First-principles data

Crystal	Symmetry	Functional	Plasma energy ħω_p [eV]	Fermi-surface rms average of v$_{F}$ [×10⁵ m/s]	ρ$_{0λ}$ product [×10⁻¹⁶ Ω m²]	ħω_p,min [eV]	Largest principal plasma frequency [eV]	Product of bulk resistivity and mean free path (ρ$_{0λ}$) along the optimal axis [×10⁻¹⁶ Ω m²]
Y2PtSi3	P6/mmm	r²SCAN	3.40	4.91	21.8	3.27	3.65	18.8
tetragonal La$_{2}$Rh$_{3}$PtP$_{4}$ (lanthanum rhodium platinum phosphide)	P$\bar{4}$m2, #115	r²SCAN	3.34	4.04	20.1	1.82	3.89	15.0
tetragonal intermetallic Sc$_{5}$Co$_{2}$Ag	I4/mcm, #140	r²SCAN	2.04	1.92	24.9	1.87	2.12	23.6
Sr2Ag5Ga3	P-4m2	r²SCAN	4.41	7.71	20.5	3.16	4.91	16.7